Computed values

methanol molecule adsorbed on the clean (110) surface of InP, molecularly adsorbed at 0.68 per nm² by r2SCAN+rVV10 -> net Bader charge on the adsorbate 0.00 e, vacuum level shift on adsorption -0.39 eV
CCHC adsorbed on Ru(0001) already carrying 3.9 CN adsorbates per square nanometre, surface cell area 1.02 nm² by rev-vdW-DF2 (remark: the layer rearranges into a higher form than its reference, and a lower one may exist) -> net Bader charge on the adsorbate -0.85 e, work function change on adsorption -0.04 eV, highest harmonic wavenumber of the adsorbate 3041 cm-1
CoCp(CO)2 adsorbed on Mo(110), with half a layer of O in threefold hollows (2×1), coverage 0.89 per nm², intact by r2SCAN+rVV10 -> net Bader charge on the adsorbate -1.32 e, work function change on adsorption -0.84 eV
AlMe2Cl adsorbed on hydroxylated α-Al2O3(0001), with 15.3 bridging OH per nm², molecularly adsorbed at 0.73 per nm² by r2SCAN+rVV10 -> net Bader charge on the adsorbate 0.05 e, vacuum level shift on adsorption 1.12 eV